First-principles data

PET-MAD-S 1.6 (machine-learned potential) predicts that HfZrAs2S2 (Imm2) has a formation energy from the elements of -1.38 eV per atom.
DFT (r2SCAN) gives CaZn2GaSi (I-4m2) a theoretical density of 4.900 g/cm3, an average nearest-neighbor distance of 2.618 angstrom, a lattice parameter a of 4.054 angstrom, a cell length c of 11.08 angstrom and an average distance from the Ga site to its 8 nearest neighbors of 2.710 angstrom.